First-principles data

HSEsol predicts that Si_Ge–Al_Ge in rutile germania [P4₂/mnm] (most stable geometry for each charge state) (remark: not checked against measurements) has a minimum principal component of the elastic dipole tensor, charge state -1, Fermi level at the valence band maximum (positive for expansion) of -10.9 eV, an elastic dipole tensor, middle principal component, q = -1, EF at VBM, positive if the defect expands the lattice of -8.1 eV and an elastic dipole tensor, max. principal value (q = -1, EF at VBM, > 0 for expansion) of -5.3 eV.

r2SCAN predicts that V_P–N_P in zinc-blende indium(III) phosphide (most stable geometry for each charge state) has a minimum principal component of the elastic dipole tensor, charge state -1, Fermi level at the valence band maximum (positive for expansion) of -24.8 eV, an elastic dipole tensor, middle principal component, q = -1, EF at VBM, positive if the defect expands the lattice of -23.7 eV and an elastic dipole tensor, max. principal value (q = -1, EF at VBM, > 0 for expansion) of -13.0 eV.

HSE06 gives Hf_Al–Ge_Al in corundum (aluminum oxide) (most stable geometry for each charge state) (remark: the supercell may bias an open shell's anisotropy; not checked against measurements) a minimum principal component of the elastic dipole tensor, charge state -1, Fermi level at the valence band maximum (positive for expansion) of 19.0 eV, an elastic dipole tensor, middle principal component, q = -1, EF at VBM, positive if the defect expands the lattice of 48.0 eV and an elastic dipole tensor, max. principal value (q = -1, EF at VBM, > 0 for expansion) of 48.0 eV.

DD-r2SCAN gives V_Si–V_C in 4H-silicon carbide [P6₃mc] (most stable geometry for each charge state) (remark: the spin is unsure; not checked against measurements) a lowest eigenvalue of the elastic dipole tensor in charge state 0 (positive for lattice expansion) of -5.3 eV, a median of the three elastic dipole tensor eigenvalues for the defect with charge 0 (positive when the crystal tends to expand) of -4.8 eV and a highest principal component of the elastic dipole tensor, P_max (charge state 0, positive for expansion of the host) of 4.9 eV.

DD-r2SCAN gives Ti_Si–P_Si in β-silicon nitride [P6₃/m] (most stable geometry for each charge state) (remark: the supercell may bias an open shell's anisotropy; not checked against measurements) a lowest eigenvalue of the elastic dipole tensor in charge state 0 (positive for lattice expansion) of 4.0 eV, a median of the three elastic dipole tensor eigenvalues for the defect with charge 0 (positive when the crystal tends to expand) of 10.0 eV and a highest principal component of the elastic dipole tensor, P_max (charge state 0, positive for expansion of the host) of 16.9 eV.

HSE06 predicts that N_O–La_Hf in ordered Hf₀.₅Zr₀.₅O₂ [Pc] (ordered alloy, lowest-energy configuration for each charge state) (remark: not checked against measurements) has a lowest eigenvalue of the elastic dipole tensor in charge state 0 (positive for lattice expansion) of 13.5 eV, a median of the three elastic dipole tensor eigenvalues for the defect with charge 0 (positive when the crystal tends to expand) of 15.9 eV and a highest principal component of the elastic dipole tensor, P_max (charge state 0, positive for expansion of the host) of 28.7 eV.

HSE06 gives Li on Ga's site next to interstitial H in wurtzite GaN [P63mc] (in its lowest form at each charge) (remark: not checked against measurements) a minimum principal component of the elastic dipole tensor, charge state -1, Fermi level at the valence band maximum (positive for expansion) of 3.7 eV, an elastic dipole tensor, middle principal component, q = -1, EF at VBM, positive if the defect expands the lattice of 3.7 eV and an elastic dipole tensor, max. principal value (q = -1, EF at VBM, > 0 for expansion) of 6.5 eV.

DD-r2SCAN gives Ti_Mg–N_O in periclase (magnesia) (most stable geometry for each charge state) (remark: the supercell may bias an open shell's anisotropy; not checked against measurements) a lowest eigenvalue of the elastic dipole tensor in charge state 0 (positive for lattice expansion) of 3.6 eV, a median of the three elastic dipole tensor eigenvalues for the defect with charge 0 (positive when the crystal tends to expand) of 5.6 eV and a highest principal component of the elastic dipole tensor, P_max (charge state 0, positive for expansion of the host) of 5.6 eV.

PBEsol gives interstitial Be in HfSiO4 [I41/amd] (in the lowest form on its migration path) (remark: not checked against measurements) a minimum principal component of the elastic dipole tensor, charge state +2, Fermi level at the valence band maximum (positive for expansion) of 3.8 eV, an elastic dipole tensor, middle principal component, q = +2, EF at VBM, positive if the defect expands the lattice of 5.6 eV and an elastic dipole tensor, max. principal value (q = +2, EF at VBM, > 0 for expansion) of 6.8 eV.

r2SCAN predicts that Hᵢ–Y_Hf in m-hafnia (most stable geometry for each charge state) (remark: not checked against measurements) has a lowest eigenvalue of the elastic dipole tensor in charge state 0 (positive for lattice expansion) of 5.5 eV, a median of the three elastic dipole tensor eigenvalues for the defect with charge 0 (positive when the crystal tends to expand) of 9.7 eV and a highest principal component of the elastic dipole tensor, P_max (charge state 0, positive for expansion of the host) of 15.1 eV.

r2SCAN predicts that Fᵢ–S_Ge in α-germanium (most stable geometry for each charge state) has a minimum principal component of the elastic dipole tensor, charge state -1, Fermi level at the valence band maximum (positive for expansion) of -1.2 eV, an elastic dipole tensor, middle principal component, q = -1, EF at VBM, positive if the defect expands the lattice of 7.5 eV and an elastic dipole tensor, max. principal value (q = -1, EF at VBM, > 0 for expansion) of 11.0 eV.

HSE06 predicts that Be on Al's site next to Mg on Al's site in wurtzite AlN [P63mc] (in its lowest form at each charge) (remark: not checked against measurements) has a minimum principal component of the elastic dipole tensor, charge state -1, Fermi level at the valence band maximum (positive for expansion) of -7.2 eV, an elastic dipole tensor, middle principal component, q = -1, EF at VBM, positive if the defect expands the lattice of 6.1 eV and an elastic dipole tensor, max. principal value (q = -1, EF at VBM, > 0 for expansion) of 6.7 eV.

DD-r2SCAN gives V_O–Hf_Y in cubic yttria [Ia3̄] (most stable geometry for each charge state) (remark: the supercell may bias an open shell's anisotropy; not checked against measurements) a lowest eigenvalue of the elastic dipole tensor in charge state 0 (positive for lattice expansion) of -7.1 eV, a median of the three elastic dipole tensor eigenvalues for the defect with charge 0 (positive when the crystal tends to expand) of -4.7 eV and a highest principal component of the elastic dipole tensor, P_max (charge state 0, positive for expansion of the host) of -2.1 eV.

HSE06 gives Be on C's site next to a vacancy of C in C [Fd-3m] (in its lowest form at each charge) a minimum principal component of the elastic dipole tensor, charge state -1, Fermi level at the valence band maximum (positive for expansion) of -15.8 eV, an elastic dipole tensor, middle principal component, q = -1, EF at VBM, positive if the defect expands the lattice of 6.1 eV and an elastic dipole tensor, max. principal value (q = -1, EF at VBM, > 0 for expansion) of 16.7 eV.

DD-r2SCAN gives C_Si–C_O in alpha-quartz silicon dioxide (most stable geometry for each charge state) (remark: the supercell may bias an open shell's anisotropy; not checked against measurements) a minimum principal component of the elastic dipole tensor, charge state +1, Fermi level at the valence band maximum (positive for expansion) of -17.1 eV, an elastic dipole tensor, middle principal component, q = +1, EF at VBM, positive if the defect expands the lattice of -3.1 eV and an elastic dipole tensor, max. principal value (q = +1, EF at VBM, > 0 for expansion) of 7.1 eV.

HSE06 predicts that Li on Be's site next to a vacancy of O in wurtzite BeO [P63mc] (in its lowest form at each charge) (remark: not checked against measurements) has a minimum principal component of the elastic dipole tensor, charge state -1, Fermi level at the valence band maximum (positive for expansion) of -1.8 eV, an elastic dipole tensor, middle principal component, q = -1, EF at VBM, positive if the defect expands the lattice of 5.3 eV and an elastic dipole tensor, max. principal value (q = -1, EF at VBM, > 0 for expansion) of 6.7 eV.

DD-r2SCAN gives N_O–Ga_Zr in monoclinic zirconium dioxide (most stable geometry for each charge state) (remark: the supercell may bias an open shell's anisotropy; not checked against measurements) a minimum principal component of the elastic dipole tensor, charge state +3, Fermi level at the valence band maximum (positive for expansion) of 0.5 eV, an elastic dipole tensor, middle principal component, q = +3, EF at VBM, positive if the defect expands the lattice of 8.1 eV and an elastic dipole tensor, max. principal value (q = +3, EF at VBM, > 0 for expansion) of 11.3 eV.

HSE06 gives La on B's site next to a vacancy of B in BN [F-43m] (in the lowest form on its migration path) (remark: not checked against measurements) a minimum principal component of the elastic dipole tensor, charge state -3, Fermi level at the valence band maximum (positive for expansion) of 32.3 eV, an elastic dipole tensor, middle principal component, q = -3, EF at VBM, positive if the defect expands the lattice of 71.7 eV and an elastic dipole tensor, max. principal value (q = -3, EF at VBM, > 0 for expansion) of 84.8 eV.

HSE06 predicts that the point defect Mn_Al in rhombohedral perovskite LAO (most stable geometry for each charge state) (remark: rough, as the host's stress is far from linear; the supercell may bias an open shell's anisotropy; not checked against measurements) has a minimum principal component of the elastic dipole tensor, charge state -1, Fermi level at the valence band maximum (positive for expansion) of 15.3 eV, an elastic dipole tensor, middle principal component, q = -1, EF at VBM, positive if the defect expands the lattice of 17.8 eV and an elastic dipole tensor, max. principal value (q = -1, EF at VBM, > 0 for expansion) of 17.8 eV.

HSE06 gives Si_B–Si_B in cubic boron arsenide [F4̄3m] (most stable geometry for each charge state) (remark: not checked against measurements) a lowest eigenvalue of the elastic dipole tensor in charge state 0 (positive for lattice expansion) of 14.8 eV, a median of the three elastic dipole tensor eigenvalues for the defect with charge 0 (positive when the crystal tends to expand) of 26.6 eV and a highest principal component of the elastic dipole tensor, P_max (charge state 0, positive for expansion of the host) of 28.5 eV.

r2SCAN gives the point defect Ga_P in zinc-blende gallium(III) phosphide (most stable geometry for each charge state) (remark: the spin is unsure; not checked against measurements) a lowest eigenvalue of the elastic dipole tensor in charge state 0 (positive for lattice expansion) of 1.9 eV, a median of the three elastic dipole tensor eigenvalues for the defect with charge 0 (positive when the crystal tends to expand) of 2.8 eV and a highest principal component of the elastic dipole tensor, P_max (charge state 0, positive for expansion of the host) of 8.3 eV.

HSEsol predicts that In_Zn–Cu_Zn in B4 zinc(II) oxide (most stable geometry for each charge state) (remark: not checked against measurements) has a lowest eigenvalue of the elastic dipole tensor in charge state 0 (positive for lattice expansion) of 5.0 eV, a median of the three elastic dipole tensor eigenvalues for the defect with charge 0 (positive when the crystal tends to expand) of 8.0 eV and a highest principal component of the elastic dipole tensor, P_max (charge state 0, positive for expansion of the host) of 9.5 eV.

HSE06 predicts that Cu on Al's site in zinc-blende AlAs [F-43m] (in its lowest form at each charge) (remark: the spin is unsure; not checked against measurements) has a lowest eigenvalue of the elastic dipole tensor in charge state 0 (positive for lattice expansion) of -3.9 eV, a median of the three elastic dipole tensor eigenvalues for the defect with charge 0 (positive when the crystal tends to expand) of -3.1 eV and a highest principal component of the elastic dipole tensor, P_max (charge state 0, positive for expansion of the host) of 2.7 eV.

HSE06 gives N_O–N_O in sinoite (disilicon dinitride oxide) (most stable geometry for each charge state) (remark: the supercell may bias an open shell's anisotropy; not checked against measurements) a minimum principal component of the elastic dipole tensor, charge state +1, Fermi level at the valence band maximum (positive for expansion) of 2.1 eV, an elastic dipole tensor, middle principal component, q = +1, EF at VBM, positive if the defect expands the lattice of 2.2 eV and an elastic dipole tensor, max. principal value (q = +1, EF at VBM, > 0 for expansion) of 13.8 eV.

DD-r2SCAN predicts that Zn_Sn–Sb_Sn in cassiterite (stannic oxide) (most stable geometry for each charge state) (remark: the supercell may bias an open shell's anisotropy; not checked against measurements) has a minimum principal component of the elastic dipole tensor, charge state +1, Fermi level at the valence band maximum (positive for expansion) of -1.3 eV, an elastic dipole tensor, middle principal component, q = +1, EF at VBM, positive if the defect expands the lattice of -0.7 eV and an elastic dipole tensor, max. principal value (q = +1, EF at VBM, > 0 for expansion) of -0.1 eV.

PBEsol predicts that V_N–S_N in θ-tantalum mononitride [P6̄m2] (at the lowest point of the migration energy curve) (remark: a rival form or path lies close; not checked against measurements) has a lowest eigenvalue of the elastic dipole tensor (positive for lattice expansion) of 19.4 eV, an intermediate eigenvalue of the elastic dipole tensor (positive for lattice expansion) of 19.4 eV and a highest principal component of the elastic dipole tensor, P_max (positive for expansion of the host) of 20.1 eV.

HSE06 predicts that Zr_La–N_O in hexagonal lanthana (most stable geometry for each charge state) (remark: not checked against measurements) has a minimum principal component of the elastic dipole tensor, charge state -2, Fermi level at the valence band maximum (positive for expansion) of -2.1 eV, an elastic dipole tensor, middle principal component, q = -2, EF at VBM, positive if the defect expands the lattice of 3.9 eV and an elastic dipole tensor, max. principal value (q = -2, EF at VBM, > 0 for expansion) of 5.9 eV.

DD-r2SCAN gives Y_Zr–La_Zr in zircon (ZrSiO₄) (most stable geometry for each charge state) (remark: the supercell may bias an open shell's anisotropy; not checked against measurements) a minimum principal component of the elastic dipole tensor, charge state +1, Fermi level at the valence band maximum (positive for expansion) of 37.5 eV, an elastic dipole tensor, middle principal component, q = +1, EF at VBM, positive if the defect expands the lattice of 39.9 eV and an elastic dipole tensor, max. principal value (q = +1, EF at VBM, > 0 for expansion) of 47.9 eV.

r2SCAN gives Sn_Si–Au_Si in diamond cubic silicon [Fd3̄m] (most stable geometry for each charge state) (remark: the spin is unsure) a minimum principal component of the elastic dipole tensor, charge state -1, Fermi level at the valence band maximum (positive for expansion) of -2.9 eV, an elastic dipole tensor, middle principal component, q = -1, EF at VBM, positive if the defect expands the lattice of 13.4 eV and an elastic dipole tensor, max. principal value (q = -1, EF at VBM, > 0 for expansion) of 14.1 eV.

DD-r2SCAN predicts that V_F–Y_Ca in calcium fluoride (CaF₂) [Fm3̄m] (most stable geometry for each charge state) (remark: the supercell may bias an open shell's anisotropy; not checked against measurements) has a minimum principal component of the elastic dipole tensor, charge state +1, Fermi level at the valence band maximum (positive for expansion) of 0.2 eV, an elastic dipole tensor, middle principal component, q = +1, EF at VBM, positive if the defect expands the lattice of 0.5 eV and an elastic dipole tensor, max. principal value (q = +1, EF at VBM, > 0 for expansion) of 0.5 eV.

DD-r2SCAN gives Be on Ga's site next to Zn on Ga's site in beta-Ga2O3 [C2/m] (in its lowest form at each charge) (remark: the supercell may bias an open shell's anisotropy; not checked against measurements) a minimum principal component of the elastic dipole tensor, charge state -1, Fermi level at the valence band maximum (positive for expansion) of -5.4 eV, an elastic dipole tensor, middle principal component, q = -1, EF at VBM, positive if the defect expands the lattice of -4.5 eV and an elastic dipole tensor, max. principal value (q = -1, EF at VBM, > 0 for expansion) of -1.1 eV.

HSE06 predicts that V_Zn–P_Te in zinc-blende ZnTe (most stable geometry for each charge state) (remark: not checked against measurements) has a minimum principal component of the elastic dipole tensor, charge state -1, Fermi level at the valence band maximum (positive for expansion) of -7.2 eV, an elastic dipole tensor, middle principal component, q = -1, EF at VBM, positive if the defect expands the lattice of -3.4 eV and an elastic dipole tensor, max. principal value (q = -1, EF at VBM, > 0 for expansion) of 0.5 eV.